First-principles data

Calculations on an N dangling bond (backed by two Si and one Ga) with O in place of the N near the interface of Si3N4 on the polar faces of Al0.25Ga0.75N (1.1 Å into the amorphous Si3N4 from interface 1, the metal face, (0001), of Al0.25Ga0.75N against Si3N4) with HISS (remark: one site in one model; not checked against measurements) yield a passivation reaction energy (negative if exothermic) exchanging atoms with O2 molecules and N2 molecules at a Fermi level at mid-gap of Al0.25Ga0.75N of -4.07 eV.